{"compound": "PbBi2SnO6", "space_group": "R3", "method": "GGA-PBEsol", "energy of formation [eV/atom]": -1.30}
{"compound": "intermetallic Mo4Ni3", "space_group": "P6/mmm", "method": "PET-OMat-S (machine-learned potential)", "energy of formation [eV/atom]": 0.01}
{"compound": "intermetallic Mo2Ag2Cu", "space_group": "I4mm", "method": "GGA-PBEsol", "elastic constant C33 [GPa]": 229.7, "elastic constant C44 [GPa]": 95.51, "Poisson's ratio (Hill average)": 0.352, "longitudinal speed of sound in a polycrystal [km/s]": 5.113, "transverse speed of sound in a polycrystal [km/s]": 2.444, "elastic Debye temperature [K]": 332.6}
{"compound": "intermetallic Pt3Au2Cu", "space_group": "P-3m1", "method": "MACE-MPA-0 (machine-learned potential)", "elastic constant C44 [GPa]": 28.49, "Poisson's ratio (Hill average)": 0.387, "longitudinal speed of sound in a polycrystal [km/s]": 3.817, "transverse speed of sound in a polycrystal [km/s]": 1.639, "elastic Debye temperature [K]": 219.7}
{"compound": "As3Ga2In4Sb3", "space_group": "P3m1", "system": "+1% strain applied along the [1-100] axis", "method": "r²SCAN", "lattice constant a [Å]": 4.413, "lattice constant c [Å]": 21.53, "density [g/cm³]": 5.474, "mean distance to the nearest neighbour [Å]": 2.643, "shortest distance from As to its first shell of neighbours [Å]": 2.469, "longest distance from As to its first shell of neighbours [Å]": 2.685}
{"compound": "lanthanum gold oxide LaAuO2", "space_group": "R-3m", "system": "biaxially strained by +1.5% in the (0001) plane", "method": "HSE", "lattice constant a [Å]": 3.929, "lattice constant c [Å]": 17.69, "density [g/cm³]": 7.750, "mean distance to the nearest neighbour [Å]": 2.114, "shortest distance from Au to its first shell of neighbours [Å]": 1.999, "longest distance from Au to its first shell of neighbours [Å]": 1.999}
{"compound": "barium hafnium oxide Ba6HfO8", "space_group": "Fm-3m", "system": "at 2 GPa", "method": "HSEsol", "calculated smallest direct gap [eV]": 3.805}
{"compound": "cadmium mercury telluride Cd4HgTe5", "space_group": "I-4", "method": "MS1", "remark": "doubtful: it includes the strain energy of another functional's geometry", "energy of formation [eV/atom]": -0.41}
{"compound": "MgPoTeZn", "space_group": "Cc", "method": "GGA-PBEsol", "remark": "doubtful", "mean electronic relative permittivity": 8.286, "long-wavelength refractive index (mean over directions)": 2.879}
{"compound": "In2SSe", "space_group": "Pmn21", "method": "LDA", "remark": "doubtful: it relaxed to a cell whose proportions differ from the given one's by over 8%", "volume [Å³/atom]": 23.7}
{"compound": "Ag2AsO8PSr2", "space_group": "Amm2", "method": "GGA-PBEsol", "static permittivity": 10.5}
{"compound": "intermetallic Mn2GaBi3", "space_group": "P-4m2", "method": "MS1", "net moment [μB/atom]": 1.27}